First-principles data

Task: estimate the DFT-HSE06 result for Tl2MnPdBr6 (C2/m).
Answer: theoretical electronic band gap 1.95 eV

Task: estimate the DFT-r2SCAN result for MnAu4 (Immm).
Answer: volume 17.2 A^3/atom

Task: estimate the r²SCAN+rVV10 shifted to the HSE06 gap result for VWSe2S2 (P-6m2).
Answer: theoretical absorption onset relative to the band gap 0.54 eV, direct optical absorption onset E_onset at 10 μm⁻¹ 1.42 eV, direct optical absorption coefficient α at λ = 589 nm 14 per μm and ideal solar conversion efficiency of a 0.5 micron thick PV cell without phonon-assisted absorption 14.6 %

Q: What does DFT-r2SCAN give for Ni3Si4 (C2/m)?
A: The volume is 12.5 A^3/atom.

Q: What does r²SCAN+rVV10 give for K3La3PaS8 (R-3m)?
A: The magnetic moment is 0.07 Bohr magnetons per atom.

Task: estimate the DFT-HSE06 result for Na5ErMo4O16 (I41/a) (remark: 4f levels left out).
Answer: theoretical direct gap Eg^dir 5.32 eV

Task: estimate the DFT-r2SCAN result for Ce5CuSn3 (P63/mcm).
Answer: Vzz at the Cu nucleus -0.87 ×10²¹ V/m², Cu quadrupolar asymmetry parameter ηQ 0.00, Cu quadrupolar coupling magnitude 4.63 MHz, position of the highest-frequency peak in the copper NQR spectrum 2.31 MHz, Vzz at the Sn nucleus -5.82 ×10²¹ V/m² and Sn quadrupolar asymmetry parameter ηQ 0.36

Task: estimate the r²SCAN+rVV10 shifted to the HSE06 gap result for Cs2KBi (P63/mmc).
Answer: ordinary refractive index at 589 nm 0.91 and real part of the refractive index for E ∥ c at 589 nm 2.46

Q: What does DFT-r2SCAN give for NiMn2N2 (C2/m)?
A: The electron occupation of the 3d subshell per nickel atom is 8.7, the normalized first moment of the occupied Ni 3d projected density of states about EF is -1.88 eV, the electron occupation of the 3d subshell per manganese atom is 5.4, the normalized first moment of the occupied Mn 3d projected density of states about EF is -3.13 eV, the electron occupation of the 2p subshell per nitrogen atom is 4.3 and the normalized first moment of the occupied N 2p projected density of states about EF is -5.63 eV.

Q: What does DFT-r2SCAN give for La3Co2Si2N3 (I4/mmm)?
A: The average atomic basin volume of lanthanum from Bader analysis is 19.8 Å³, the average atomic basin volume of cobalt from Bader analysis is 14.1 Å³, the average atomic basin volume of silicon from Bader analysis is 10.8 Å³ and the average atomic basin volume of nitrogen from Bader analysis is 16.3 Å³.

Q: What does DFT-r2SCAN give for SrLaNi2Sb2 (P-3m1)?
A: The hyperbolic spectral bandwidth Δ(ħω) is 0.03 eV and the mean ε2 over 800–2500 nm (interband only, no Drude term) is 20.

Q: What does r²SCAN+rVV10 give for Tl3Hg2PaSe6 (C2/m)?
A: The theoretical direct gap Eg^dir is 1.23 eV and the theoretical SOC-corrected band gap is 0.98 eV.

Task: estimate the DFT-r2SCAN result for Np(PO4)F (P21/c).
Answer: bulk modulus B0 118 GPa

Q: What does r²SCAN+rVV10 give for C28H18Br4CoF2N2O2 (C2)?
A: The enthalpy of formation is -0.11 eV/atom.

Q: What does DFT-r2SCAN give for ZrNiIrIn (F-43m)?
A: The density of states at the Fermi level with spin-orbit coupling is 0.20 per eV per atom.

Task: estimate the DFT-r2SCAN result for ZrTiB4 (P6/mmm).
Answer: C11 622 GPa, C12 52.3 GPa, C13 115 GPa, C33 451 GPa and C44 259 GPa